Computed values

## BaSrNiWO6 [F-43m, no. 216], temperature: 300
HSE06 results
relative contribution of four-phonon processes to the scattering of heat-carrying modes at room temperature, from the Boltzmann transport equation with HSE06: 36.6 %
Λ50 at room temperature (phonon BTE, HSE06): 2.4 nm